First-principles data

* Na₄ZnP₂ (sodium zinc phosphide) (No. 166): r2SCAN+rVV10 min. optical phonon freq. 60 1/cm, frequency of the highest optical mode at the Γ point (LO–TO splitting included) 461 1/cm, in-phase vibration frequency of Na and its periodic replicas 157 1/cm